Relaxed structures from a DFT study of the reaction Pt(MeCp)Me3 → Pt(MeCp)Me2* + Me* (dissociative adsorption) on bare Al(111)

They can include metastable forms and reference structures, such as a clean host or a free molecule. Learned potentials proposed many of the starting structures, and made any amorphous part.

A slab (Al64C9H16Pt), relaxed in r2SCAN+rVV10 with the first 32 atoms held:
90
Lattice="11.281 0 0 -5.6405 9.7696 0 0 0 27.5" pbc="T T F"
Al 0 1.628 6
Al 2.82 1.628 6
Al 5.641 1.628 6
Al 8.461 1.628 6
Al -1.41 4.071 6
Al 1.41 4.071 6
Al 4.23 4.071 6
Al 7.051 4.071 6
Al -2.82 6.513 6
Al 0 6.513 6
Al 2.82 6.513 6
Al 5.641 6.513 6
Al -4.23 8.956 6
Al -1.41 8.956 6
Al 1.41 8.956 6
Al 4.23 8.956 6
Al 1.41 0.814 8.303
Al 4.23 0.814 8.303
Al 7.051 0.814 8.303
Al 9.871 0.814 8.303
Al 0 3.257 8.303
Al 2.82 3.257 8.303
Al 5.64 3.257 8.303
Al 8.461 3.257 8.303
Al -1.41 5.699 8.303
Al 1.41 5.699 8.303
Al 4.23 5.699 8.303
Al 7.051 5.699 8.303
Al -2.82 8.141 8.303
Al 0 8.141 8.303
Al 2.82 8.141 8.303
Al 5.641 8.141 8.303
Al 8.45 0.01 10.54
Al -0.014 4.878 10.549
Al 2.824 4.879 10.537
Al 1.413 7.319 10.548
Al 4.235 7.32 10.536
Al 0.016 0.022 10.631
Al -1.397 2.442 10.582
Al 4.214 2.425 10.582
Al 7.054 2.449 10.576
Al -2.818 4.886 10.583
Al 5.663 4.878 10.559
Al -4.221 7.344 10.572
Al -1.408 7.358 10.574
Al -0.025 9.753 10.571
Al 1.417 2.403 10.652
Al -2.785 9.764 10.696
Al 1.394 4.122 12.787
Al 4.242 4.095 12.802
Al 0.008 6.512 12.809
Al 2.825 6.504 12.848
Al 5.636 6.509 12.832
Al 1.389 8.933 12.816
Al 4.165 8.934 12.777
Al 5.614 1.585 12.856
Al 8.439 1.626 12.864
Al -1.419 4.088 12.893
Al 7.046 4.069 12.889
Al -2.806 6.53 12.853
Al -0.063 1.661 13.047
Al -4.221 8.929 12.989
Al 2.848 1.646 13.161
Al -1.376 8.924 13.576
Pt 1.241 0.846 14.942
H 3.768 2.368 15.116
H 2.346 3.417 15.311
H 5.666 8.124 15.252
C 2.711 2.395 15.424
H 4.45 9.409 15.382
H 6.865 0.538 15.529
H -0.791 7.481 15.508
C -1.254 8.465 15.631
C 5.491 9.145 15.598
H -3.396 7.781 15.877
H 0.287 3.041 16.196
C -2.62 8.473 16.166
H -0.941 1.75 16.28
H 1.517 8.745 16.274
C 0.121 1.978 16.364
C 0.954 9.676 16.386
H 2.75 2.161 16.488
C -0.512 9.425 16.46
H 5.6 9.149 16.687
C -2.692 9.415 17.165
C 4.248 0.225 17.342
H 6.95 0.413 17.285
H 0.475 1.703 17.36
H -3.565 9.642 17.761
H 4.499 0.986 18.071

A slab (Al64C9H16Pt), relaxed in r2SCAN+rVV10 with the first 32 atoms held:
90
Lattice="11.281 0 0 -5.6405 9.7696 0 0 0 27.5" pbc="T T F"
Al 0 1.628 6
Al 2.82 1.628 6
Al 5.64 1.628 6
Al 8.461 1.628 6
Al -1.41 4.071 6
Al 1.41 4.071 6
Al 4.23 4.071 6
Al 7.051 4.071 6
Al -2.82 6.513 6
Al 0 6.513 6
Al 2.82 6.513 6
Al 5.64 6.513 6
Al -4.23 8.956 6
Al -1.41 8.956 6
Al 1.41 8.956 6
Al 4.23 8.956 6
Al 1.41 0.814 8.303
Al 4.23 0.814 8.303
Al 7.051 0.814 8.303
Al 9.871 0.814 8.303
Al 0 3.257 8.303
Al 2.82 3.257 8.303
Al 5.64 3.257 8.303
Al 8.461 3.257 8.303
Al -1.41 5.699 8.303
Al 1.41 5.699 8.303
Al 4.23 5.699 8.303
Al 7.051 5.699 8.303
Al -2.82 8.141 8.303
Al 0 8.141 8.303
Al 2.82 8.141 8.303
Al 5.64 8.141 8.303
Al 5.646 -0.001 10.583
Al 1.409 2.447 10.573
Al 4.234 2.446 10.58
Al 7.051 2.443 10.591
Al 9.867 2.445 10.582
Al -0.001 4.887 10.59
Al 2.821 4.888 10.591
Al 5.641 4.884 10.59
Al 8.46 4.883 10.591
Al -1.408 7.324 10.583
Al 1.411 7.327 10.592
Al 4.227 7.326 10.589
Al 7.049 7.324 10.583
Al -2.82 9.768 10.573
Al 2.819 9.768 10.59
Al 5.638 9.767 10.578
Al 0.002 1.631 12.879
Al 2.82 1.631 12.875
Al 5.641 1.627 12.902
Al 8.462 1.626 12.907
Al -1.41 4.07 12.91
Al 1.411 4.074 12.901
Al 4.231 4.07 12.909
Al 7.051 4.067 12.912
Al -2.82 6.51 12.894
Al 0.001 6.513 12.909
Al 2.822 6.513 12.914
Al 5.64 6.509 12.898
Al -4.227 8.957 12.889
Al -1.407 8.955 12.879
Al 1.411 8.954 12.914
Al 4.231 8.952 12.902
H -0.245 0.748 15.626
H 3.365 0.523 15.681
H 6.746 7.504 15.806
H 0.667 2.246 15.94
H -1.779 7.83 15.886
H 2.772 2.148 16.1
C 0.181 1.386 16.407
C 3.057 1.175 16.505
C -4.405 7.805 16.836
H -1.596 6.517 17.044
C -1.819 7.584 16.95
H -0.626 1.745 17.05
H 3.9 1.312 17.187
Pt 1.509 0.256 17.5
C -3.158 7.888 17.526
H -1.03 8.139 17.459
H 4.779 8.159 17.54
C 5.835 8.13 17.763
H 1.689 2.832 18.127
C 1.583 1.921 18.715
C -3.43 8.283 18.866
C -4.851 8.422 19.012
H 0.662 1.977 19.297
H 2.437 1.83 19.388
H -2.692 8.419 19.642
H 5.909 8.704 19.914

A slab (Al64C9H16Pt), relaxed in r2SCAN+rVV10 with the first 32 atoms held:
90
Lattice="11.281 0 0 -5.6405 9.7696 0 0 0 27.5" pbc="T T F"
Al 0 1.628 6
Al 2.82 1.628 6
Al 5.641 1.628 6
Al 8.461 1.628 6
Al -1.41 4.071 6
Al 1.41 4.071 6
Al 4.23 4.071 6
Al 7.051 4.071 6
Al -2.82 6.513 6
Al 0 6.513 6
Al 2.82 6.513 6
Al 5.641 6.513 6
Al -4.23 8.956 6
Al -1.41 8.956 6
Al 1.41 8.956 6
Al 4.23 8.956 6
Al 1.41 0.814 8.303
Al 4.23 0.814 8.303
Al 7.051 0.814 8.303
Al 9.871 0.814 8.303
Al 0 3.257 8.303
Al 2.82 3.257 8.303
Al 5.64 3.257 8.303
Al 8.461 3.257 8.303
Al -1.41 5.699 8.303
Al 1.41 5.699 8.303
Al 4.23 5.699 8.303
Al 7.051 5.699 8.303
Al -2.82 8.141 8.303
Al 0 8.141 8.303
Al 2.82 8.141 8.303
Al 5.641 8.141 8.303
Al -1.418 7.319 10.549
Al 0.005 0.007 10.589
Al 2.814 0.034 10.578
Al 5.651 -0.001 10.558
Al 8.47 0.006 10.587
Al -1.406 2.444 10.582
Al 4.203 2.421 10.585
Al 7.053 2.445 10.576
Al 1.445 2.463 10.645
Al 0.031 4.861 10.612
Al 2.789 4.871 10.604
Al 5.631 4.884 10.583
Al 8.456 4.884 10.571
Al 1.415 7.331 10.56
Al 4.24 7.328 10.583
Al 7.046 7.322 10.569
Al 5.628 1.606 12.848
Al -0.007 6.54 12.82
Al -1.404 8.948 12.805
Al -4.222 8.954 12.843
Al 0.051 1.643 12.898
Al 8.463 1.628 12.896
Al 4.168 4.009 12.858
Al -1.435 4.062 12.85
Al 7.028 4.061 12.876
Al -2.835 6.494 12.854
Al 2.824 6.532 12.851
Al 5.633 6.503 12.895
Al 1.424 8.962 12.885
Al 4.24 8.963 12.899
Al 1.388 4.092 13.453
Al 2.889 1.504 13.732
C 1.152 4.494 15.414
H -2.79 8.454 15.454
H 0.165 4.926 15.603
H -1.044 8.758 15.627
H 6.12 2.436 15.681
H 4.051 4.181 15.832
H 1.899 5.216 15.758
H -4.595 9.647 15.807
H 0.675 1.593 16.041
H 1.251 3.589 16.015
C -2.035 8.99 16.031
Pt 3.332 1.263 16.12
C 1.334 0.779 16.352
C 5.33 2.431 16.419
C 4.242 3.357 16.503
H 6.684 0.084 16.938
H -2.084 8.629 17.064
H 1.185 0.595 17.42
C 5.264 1.564 17.548
C 3.507 3.048 17.678
C 6.222 0.464 17.851
H 2.622 3.565 18.016
C 4.148 1.961 18.333
H 0.091 9.403 18.359
H 7.024 0.824 18.501
H 3.817 1.481 19.243

A slab (Al64C9H16Pt), relaxed in r2SCAN+rVV10 with the first 32 atoms held:
90
Lattice="11.281 0 0 -5.6405 9.7696 0 0 0 27.5" pbc="T T F"
Al 0 1.628 6
Al 2.82 1.628 6
Al 5.641 1.628 6
Al 8.461 1.628 6
Al -1.41 4.071 6
Al 1.41 4.071 6
Al 4.23 4.071 6
Al 7.051 4.071 6
Al -2.82 6.513 6
Al 0 6.513 6
Al 2.82 6.513 6
Al 5.641 6.513 6
Al -4.23 8.956 6
Al -1.41 8.956 6
Al 1.41 8.956 6
Al 4.23 8.956 6
Al 1.41 0.814 8.303
Al 4.23 0.814 8.303
Al 7.051 0.814 8.303
Al 9.871 0.814 8.303
Al 0 3.257 8.303
Al 2.82 3.257 8.303
Al 5.64 3.257 8.303
Al 8.461 3.257 8.303
Al -1.41 5.699 8.303
Al 1.41 5.699 8.303
Al 4.23 5.699 8.303
Al 7.051 5.699 8.303
Al -2.82 8.141 8.303
Al 0 8.141 8.303
Al 2.82 8.141 8.303
Al 5.641 8.141 8.303
Al 0.01 0.003 10.577
Al 2.816 0.037 10.588
Al 8.47 0.007 10.575
Al -1.405 2.445 10.581
Al 4.206 2.43 10.579
Al 7.056 2.45 10.574
Al 1.447 2.462 10.644
Al 0.03 4.86 10.612
Al 2.79 4.868 10.612
Al 5.633 4.883 10.587
Al 8.454 4.887 10.578
Al -1.421 7.318 10.557
Al 1.415 7.326 10.551
Al 4.243 7.322 10.578
Al 7.05 7.32 10.575
Al 0.006 9.768 10.554
Al 5.624 1.613 12.833
Al -0.009 6.541 12.818
Al 2.827 6.537 12.841
Al -4.214 8.945 12.845
Al -1.406 8.946 12.818
Al 0.048 1.646 12.881
Al 8.46 1.628 12.892
Al 4.171 4.004 12.886
Al -1.437 4.062 12.855
Al 7.029 4.061 12.887
Al -2.836 6.498 12.886
Al 5.631 6.5 12.898
Al 1.428 8.96 12.857
Al 4.241 8.965 12.874
Al 1.392 4.094 13.432
Al 2.875 1.49 13.733
C 1.183 4.527 15.39
H 5.459 0.439 15.519
H -5.247 9.121 15.508
H 0.164 4.859 15.612
H 5.009 2.584 15.749
H 1.867 5.325 15.695
H -1.111 8.698 15.655
H 1.394 3.645 15.995
Pt 2.88 0.951 16.113
H 3.553 3.535 16.096
C -0.97 9.698 16.075
H -0.051 1.919 16.212
C 4.088 2.615 16.335
C -4.789 9.641 16.335
C 0.617 1.233 16.711
H -0.642 9.597 17.114
H -3.553 8.058 17.296
C -3.92 9.074 17.3
H 4.365 2.629 17.395
C 1.292 1.476 17.947
C 1.966 0.286 18.308
H 2.036 3.463 18.298
C 1.305 2.76 18.707
H 0.332 3.25 18.666
H 2.592 0.159 19.179
H 1.561 2.585 19.752

A slab (Al64C9H16Pt), relaxed in r2SCAN+rVV10 with the first 32 atoms held:
90
Lattice="11.281 0 0 -5.6405 9.7696 0 0 0 27.5" pbc="T T F"
Al 0 1.628 6
Al 2.82 1.628 6
Al 5.641 1.628 6
Al 8.461 1.628 6
Al -1.41 4.071 6
Al 1.41 4.071 6
Al 4.23 4.071 6
Al 7.051 4.071 6
Al -2.82 6.513 6
Al 0 6.513 6
Al 2.82 6.513 6
Al 5.641 6.513 6
Al -4.23 8.956 6
Al -1.41 8.956 6
Al 1.41 8.956 6
Al 4.23 8.956 6
Al 1.41 0.814 8.303
Al 4.23 0.814 8.303
Al 7.051 0.814 8.303
Al 9.871 0.814 8.303
Al 0 3.257 8.303
Al 2.82 3.257 8.303
Al 5.64 3.257 8.303
Al 8.461 3.257 8.303
Al -1.41 5.699 8.303
Al 1.41 5.699 8.303
Al 4.23 5.699 8.303
Al 7.051 5.699 8.303
Al -2.82 8.141 8.303
Al 0 8.141 8.303
Al 2.82 8.141 8.303
Al 5.641 8.141 8.303
Al 0.009 -0.001 10.576
Al 2.813 0.037 10.591
Al 5.646 -0.001 10.556
Al 8.469 0.006 10.576
Al -1.407 2.445 10.577
Al 4.208 2.429 10.583
Al 7.054 2.448 10.577
Al 1.449 2.462 10.637
Al 0.029 4.86 10.612
Al 2.791 4.867 10.617
Al 5.632 4.883 10.588
Al 8.453 4.887 10.578
Al -1.421 7.318 10.555
Al 1.414 7.326 10.551
Al 4.242 7.321 10.579
Al 7.049 7.321 10.576
Al 5.62 1.612 12.846
Al -0.008 6.541 12.818
Al 2.829 6.536 12.844
Al -1.407 8.945 12.813
Al 0.048 1.642 12.861
Al 8.462 1.625 12.891
Al 4.175 4 12.891
Al -1.436 4.06 12.855
Al 7.03 4.059 12.889
Al -2.835 6.497 12.883
Al 5.633 6.498 12.897
Al -4.219 8.943 12.858
Al 1.429 8.959 12.859
Al 4.243 8.962 12.881
Al 1.395 4.089 13.416
Al 2.867 1.487 13.734
C 1.209 4.506 15.378
H 5.325 0.248 15.455
H 0.215 4.901 15.61
H -1.348 8.58 15.643
H 1.946 5.251 15.691
H 6.13 8.743 15.717
H -0.151 1.605 15.841
H 5.04 2.415 15.816
H 1.368 3.603 15.967
C -1.123 9.574 16.04
Pt 2.804 0.945 16.121
H 3.654 3.467 16.172
C 4.124 2.51 16.402
C -4.79 9.457 16.444
C 0.508 1.074 16.513
H -0.772 9.467 17.072
H 4.396 2.491 17.463
C -3.971 9.167 17.57
C 1.129 1.612 17.672
H -3.523 8.207 17.786
H 1.065 2.639 18
C 1.83 0.571 18.351
C 2.599 0.704 19.62
H 3.079 1.681 19.692
H -2.269 9.708 19.696
H 1.945 0.598 20.491

A slab (Al64C9H16Pt), relaxed in r2SCAN+rVV10 with the first 32 atoms held:
90
Lattice="11.281 0 0 -5.6405 9.7696 0 0 0 27.5" pbc="T T F"
Al 0 1.628 6
Al 2.82 1.628 6
Al 5.64 1.628 6
Al 8.461 1.628 6
Al -1.41 4.071 6
Al 1.41 4.071 6
Al 4.23 4.071 6
Al 7.051 4.071 6
Al -2.82 6.513 6
Al 0 6.513 6
Al 2.82 6.513 6
Al 5.64 6.513 6
Al -4.23 8.956 6
Al -1.41 8.956 6
Al 1.41 8.956 6
Al 4.23 8.956 6
Al 1.41 0.814 8.303
Al 4.23 0.814 8.303
Al 7.051 0.814 8.303
Al 9.871 0.814 8.303
Al 0 3.257 8.303
Al 2.82 3.257 8.303
Al 5.64 3.257 8.303
Al 8.461 3.257 8.303
Al -1.41 5.699 8.303
Al 1.41 5.699 8.303
Al 4.23 5.699 8.303
Al 7.051 5.699 8.303
Al -2.82 8.141 8.303
Al 0 8.141 8.303
Al 2.82 8.141 8.303
Al 5.64 8.141 8.303
Al 0.004 0.002 10.556
Al 2.823 0.036 10.607
Al 8.455 0.037 10.584
Al 1.44 2.429 10.61
Al 4.199 2.429 10.6
Al 7.077 2.43 10.582
Al 9.842 2.429 10.593
Al -2.818 4.888 10.57
Al 0 4.882 10.577
Al 2.819 4.886 10.571
Al 5.64 4.882 10.574
Al -4.226 7.323 10.58
Al -1.412 7.323 10.584
Al 1.409 7.326 10.579
Al 4.229 7.321 10.565
Al -0.001 9.764 10.569
Al -0.023 1.624 12.848
Al 5.661 1.618 12.836
Al 7.069 4.054 12.846
Al 4.221 8.968 12.813
Al -1.419 4.063 12.854
Al 1.415 4.082 12.861
Al 4.227 4.079 12.856
Al -2.819 6.51 12.89
Al 0.002 6.514 12.895
Al 2.82 6.517 12.874
Al 5.641 6.511 12.885
Al -4.236 8.95 12.853
Al -1.403 8.951 12.87
Al 1.423 8.969 12.872
Al 2.82 1.624 13.405
Al 8.476 1.621 13.623
C 2.777 1.646 15.414
H 6.271 2.688 15.596
H 8.047 4.06 15.637
H 3.6 8.284 15.568
H 0.104 0.177 15.73
H 2.812 0.631 15.821
H 6.044 0.937 15.812
H 1.863 2.128 15.774
H 3.631 2.198 15.815
H -1.479 3.83 15.792
Pt 8.629 1.459 16.052
C 6.6 1.813 16.16
C 8.826 3.51 16.169
C 3.766 9.05 16.313
C 10.539 0.154 16.4
H 1.218 8.152 16.833
H 6.366 1.985 17.215
H 8.759 3.769 17.23
C 2.925 9.29 17.435
C 10.389 0.921 17.585
C 1.656 8.571 17.74
H -0.209 1.686 17.924
C 9.193 0.523 18.235
H 0.921 9.234 18.199
H 1.838 7.746 18.434
H 8.795 0.938 19.149
